DFT results

Crystal  Space group  Method  Bulk modulus B0 [GPa]
antifluorite SiSr2  -  DFT (r2SCAN)  31
AuBaMg3  P21/m  DFT (r2SCAN)  33